First-principles data

monoclinic Ga2AlIr3Sr3Ba3 in Cm, monoclinic by LDA (remark: doubtful: it includes the strain energy of another functional's geometry) → formation energy referenced to the R3m phases of BaSrIrGa and BaSrIrAl -2.334 meV atom⁻¹
Ta2RuNiSi2 in R3m by rSCAN → calculated largest energy gap near the Fermi level 0.897 eV, calculated energy gap between occupied and unoccupied states 0.897 eV
Co2FeAl in Fm-3m, Si substituting for Al, 1 in 8 by PBEsol → energy of substitution -0.4 eV
tetragonal AgZrHfMg in P4mm, tetragonal by PBEsol → E_f -0.1 eV atom⁻¹
In5Ag, (010)-oriented film, ~13 Å thick, outermost In replaced by Ga by optB88-vdW (remark: doubtful) → density of states within about 0.2 eV of the Fermi energy 0.434 states/eV per atom
monoclinic CrTa2S5Se in Cm, monoclinic, nanosheet, 1-layer-thick film by PBEsol → calculated E_gap 0.0 eV
tetragonal V2Ti in I4/mmm, tetragonal, (110)-oriented surface, film 8.6 angstroms in thickness by r2SCAN+D3(BJ)-ATM → surface formation energy 2.6 J m-2
trigonal Al2NbTi5C4 in P3m1, trigonal by MS0 → density of states within about 0.4 eV of the Fermi energy 0.310 states/eV per atom
Ag3GaAl2 in Pmmn, neutral H interstitial, 24-atom cell by r2SCAN → largest displacement magnitude among host-lattice atoms 0.184 angstrom
tetragonal In2AuBaSi in I4mm, tetragonal, (100)-oriented surface, film 6.9 angstroms in thickness by r2SCAN → vacuum work function 3.6 eV
tetragonal AlTa4Ge in I422, tetragonal, neutral Ta on the Ge site (Ta_Ge), supercell size: 24 atoms, reference: pure elements by vdW-DF2 (remark: doubtful: it includes the strain energy of another functional's geometry) → formation enthalpy 3.0 eV
orthorhombic ZnBeTe2 in Pmc2_1, orthorhombic by PET-MAD-S 1.6 (machine-learned potential) → E_f -0.5 eV atom⁻¹
Hf4ZrC5 in I4/mmm, neutral H interstitial, 50-atom cell by HSE06 → density of states within about 0.4 eV of the Fermi energy 0.091 states/eV per atom
MgScCu4 in F-43m, Ag substituting for Mg, 12.5% Ag by HSE06 → density of states within about 0.4 eV of the Fermi energy 0.377 states/eV per atom
Cr3Si-type PtTi3, substitutional Y on the Pt site (Y_Pt), Y doping level: 12.5% by PBEsol → density of states within about 0.4 eV of the Fermi energy 1.202 states/eV per atom
orthorhombic IrLaCa2 in Pnma, orthorhombic, (010)-oriented surface, film 9.6 angstroms in thickness by mBEEF → vacuum work function 2.7 eV
BaAuSn in P63/mmc by rev-vdW-DF2 → density of states within about 0.2 eV of the Fermi energy 0.966 states/eV per atom
monoclinic PtVTiSe6 in Cm, monoclinic, nanosheet, 2L by HSE06+D3(BJ) (remark: doubtful: the run may have ended in a false, metastable or unconverged electronic or spin state) → calculated E_gap 0.0 eV
orthorhombic Ir5Cr in Cmmm, orthorhombic, (010)-oriented surface, film 5.7 angstroms in thickness by HSE12 (remark: doubtful: it includes the strain energy of another functional's geometry) → surface formation energy 3.3 J m-2
Nb2SC MAX phase in P63/mmc, neutral He interstitial, 32-atom cell, from the pure elements by PBEsol → formation enthalpy 3.2 eV
hexagonal Al3NiY3Ge2 in P-62m, hexagonal, (10-10)-oriented surface, film 17.9 angstroms in thickness by PBEsol → vacuum work function 3.1 eV
orthorhombic InRbPo in Cmcm, orthorhombic, (001)-oriented surface, film 13.8 angstroms in thickness by HSE06 (remark: doubtful: it includes the strain energy of another functional's geometry) → surface formation energy 0.3 J m-2
rhombohedral W2Nb2O11 in R-3m, rhombohedral, nanosheet, 2L by HSEsol → calculated E_gap 3.7 eV
LiMgBN2 in I-4m2, (100) surface, 11.3 Å film by HSE06 → calculated lowest direct bandgap 3.655 eV
triclinic Ga2InAs3 in P1, triclinic, neutral As-site vacancy (V_As) (site 3 of 4), periodic cell with 36 atoms by HSE06 → calculated largest energy gap near the Fermi level 0.674 eV, calculated energy gap between occupied and unoccupied states 0.000 eV
Ti2Cu3Al in P63/mmc, (10-10) surface, 12.8 Å film by r2SCAN+D3(BJ) → calculated E_gap 0.0 eV
rhombohedral Co3Hf2Sc2 in R-3m, rhombohedral, substitutional Nb on the Sc site (Nb_Sc), site fraction 1/8 by r2SCAN+SOC → density of states within about 0.4 eV of the Fermi energy 0.590 states/eV per atom
triclinic CaSb2F12 in P-1, triclinic, nanosheet, 2L by HSE06+D3 → E_vac − E_VBM 12.6 eV
Ca2CdSb2 in Cmc21 by PET-MAD-S 1.6+D3(BJ) (machine-learned potential) → E_f -1.0 eV atom⁻¹
monoclinic HfO2 in P2_1/c, monoclinic, (110)-oriented surface, film 7.2 angstroms in thickness by r2SCAN+D3(BJ) → E_vac − E_VBM 6.3 eV
monoclinic AuAgRb2Cs2P2 in C2, monoclinic by WC+SOC → electron effective mass 0.47 m_e
trigonal CrNa3Cl6 in P-31c, trigonal, substitutional S on the Cl site (S_Cl), site fraction 1/24 by r2SCAN+rVV10 (remark: doubtful) → total magnetic moment per cell 11 μ_B, largest atomic spin magnetic moment 2.832 μ_B